Simulation summary

## anatase TiO2 with 1 Pb for Ti and 2 F for O in 8 formula units, lowest arrangement found, stress-free, space group P-42m
r2SCAN+rVV10 results
remark: not checked against measurements
effective coordination number of Pb: 6
greatest distance of any Pb atom from its ideal site: 0.00 angstrom
greatest distance of any O atom from its ideal site: 0.70 angstrom
greatest distance of any F atom from its ideal site: 0.90 angstrom

## vacancy-compensated Pb-doped ZrO₂ in the antipolar Pbca structure, 6.25% Pb on cation sites, 3.12% V_O on O sites, fully relaxed Zr₃₀Pb₂O₆₂ supercell, one special quasi-random structure
r2SCAN+rVV10 results
effective coordination number of Pb: 5.5
average length of bonds to Pb: 2.431 angstrom
effective coordination number of Zr: 6.6
average length of bonds to Zr: 2.143 angstrom
effective coordination number of O: 3.3
average length of bonds to O: 2.146 angstrom

## P21/c monoclinic phase of ZrO₂ with Pb dopants at 3.12% of cation sites and charge-neutralizing O vacancies at 1.56% of sites, fully relaxed Zr₃₁PbO₆₃ supercell, one special quasi-random structure
r2SCAN+rVV10 results
effective coordination number of Pb: 5.6
average length of bonds to Pb: 2.402 angstrom
effective coordination number of Zr: 6.7
average length of bonds to Zr: 2.140 angstrom
effective coordination number of O: 3.4
average length of bonds to O: 2.143 angstrom